Si(111), with one CH3 on each top Si atom, etch step (*Si)3Si(CH3) + H2O(g) → (*Si)3Si(OH) + CH4(g) (H2O replacing CH3), periodic surface cell, 1.15 nm² in area; transition-state theory on HSE06-D3(BJ)//r2SCAN+rVV10 (remark: r2SCAN+rVV10 missed its lab check on barriers); log10 of the rate of crossing the barrier in s⁻¹ (from the gas at 1 Torr, per free site, 25 °C) -43.6; log10 of the rate of crossing the barrier in s⁻¹ (from the gas at 1 Torr, per free site, 250 °C) -24.0; log10 of the rate of crossing the barrier in s⁻¹ (from the gas at 1 Torr, per free site, 600 °C) -13.4
α-cristobalite SiO<sub>2</sub>(101) with single silanols (one OH per surface Si) at 4.9 per nm², reaction O-SiH3* + N2H4 → O-SiH2(NHNH2)* + H2 (co-reactant's ligand exchange; following O-H* + SiH3(NiPr2) → O-SiH3* + HNiPr2; the grafted Si is bonded to one O of the surface), slab model with a 1.63 nm² lateral cell; transition-state theory on RPBE//r2SCAN+rVV10 (remark: r2SCAN+rVV10 missed its lab check on barriers; a higher saddle may lie on the way); log10 of the rate of crossing the barrier in s⁻¹ (from the gas at 1 Torr, per free site, 100 °C) -14.2; log10 of the rate of crossing the barrier in s⁻¹ (from the gas at 1 Torr, per free site, 200 °C) -11.2; log10 of the rate of crossing the barrier in s⁻¹ (from the gas at 1 Torr, per free site, 300 °C) -9.2; log10 of the rate of crossing the barrier in s⁻¹ (from the gas at 1 Torr, per free site, 400 °C) -7.8; log10 of the rate constant of crossing the barrier in s⁻¹ (from the adsorbed state, 100 °C) -7.4; log10 of the rate constant of crossing the barrier in s⁻¹ (from the adsorbed state, 200 °C) -3.4